Simulation summary

r2SCAN+D3(BJ) predicts that a neutral vacancy on the Br sublattice (VBr) (site 4 of 6) in YLi2CsBr6 (space group P1) (supercell of 30 atoms) has a cell spin magnetic moment of 1 μB and a highest spin magnetic moment among all atomic sites of 0.300 μB.